Computed values

HSE06 predicts that a sheet of Sb2Se2Te (two layers, parallel, Se over Se) (remark: doubtful) has an electron affinity (EA) of 4.18 eV.